First-principles data

tetragonal GaZn2Hf in P4/mmm by r2SCAN => field gradient Vzz (Hf) 0.99 ×10²¹ V/m², field gradient's asymmetry (Hf) 0.00, quadrupole coupling size (Hf) 80.7 MHz, highest NQR line (Hf) 17.3 MHz, field gradient Vzz (Zn) 4.96 ×10²¹ V/m², field gradient's asymmetry (Zn) 0.18
orthorhombic CuFe2Sc6 in Immm by r2SCAN => nearest neighbours (Fe–Fe) 2.17 Å, nearest neighbours (Sc–Fe) 2.61 Å, nearest neighbours (Sc–Cu) 2.81 Å
monoclinic Tl4GeSe4 in C2/c by r2SCAN+SOC => valence spin splitting 0.00 meV, valence spin splitting coefficient α 0.00 eV Å, conduction spin splitting 0.00 meV, conduction spin splitting coefficient α 0.00 eV Å
hexagonal Al9Fe2Ba in P6/mmm by r2SCAN => mean Bader charge (Ba) 1.18 e, mean Bader charge (Fe) -4.91 e, mean Bader charge (Al) 0.96 e